the gas-phase reaction [Hf(nPr)4]2 → 2 Hf(nPr)4 | r²SCAN-D4//PBE0-D3(BJ) (remark: not checked against measurements) | dissociation enthalpy at 298 K: 45.0 kJ/mol
silicon, selenium substitutional (Se_Si), net spin 1 μB at charge +1 and 0 μB at charge 0 | DD-r²SCAN (remark: such values missed their lab check) | FWHM at 0 K of the luminescence from electron capture by a centre of charge +1: 0.06 eV | full width at half maximum of the emission band at 0 K for hole capture at charge 0: 0.06 eV
interstitial H near SiO2 on Si-strained Si0.75Ge0.25(001), 0.4 Å into the amorphous SiO2 from interface 1, bonded to 1 Si at charge +1, bonded to 1 Si at charge -1, Fermi level at the VBM of Si0.75Ge0.25, against H2 molecules | r2SCAN (remark: one site in one model; not checked against measurements) | formation energy for a defect charge of +1: -0.14 eV
vacuum-separated Hf0.5Zr0.5O2 (110) slab containing 6 cation planes and constructed from the tetragonal structure (space group P42/nmc), indexed on a 3.6 × 3.6 × 5.2 Å cell, Hf and Zr in alternate planes, with 2 H2O taken up on each face per 26 Å² cell | r²SCAN+rVV10 (remark: not checked against measurements; it may have no barrier to the lower form; only metastable) | mean cation q_Bader (cation layer 1 from the surface, two-face average): 2.71 e | mean cation q_Bader (cation layer 2 from the surface, two-face average): 2.67 e | mean cation q_Bader (cation layer 3 from the surface, two-face average): 2.68 e